## splitting of surface-bound PO into adsorbed oxygen and phosphorus atoms on Al-terminated Al3Ti(110)
optB88-vdW//rev-vdW-DF2 results
remark: the same calculation in rev-vdW-DF2 missed its lab check; the saddle is mainly another motion than the bond's breaking
energy barrier for the surface reaction from the adsorbed initial state: 0.14 eV

## *MoO(OH) → *MoO + *OH on β-Mo2N(001) (Mo/N-terminated)
optB88-vdW//rev-vdW-DF2 results
remark: the same calculation in rev-vdW-DF2 missed its lab check
energy barrier for the surface reaction from the adsorbed initial state: 1.42 eV